compound; symmetry; functional; average volume per atom [Å3/atom]
AuHg2GaSe3S; Cm; DFT-PBEsol; 25.4